Simulation summary

crystal, symmetry, system, method, DOS near EF (about ±0.4 eV) [states/eV per atom]
Hf₂ZrC₃, No. 2, "substitutional tungsten impurity at the zirconium site (W_Zr), 1 in 4", vdW-DF2, 0.193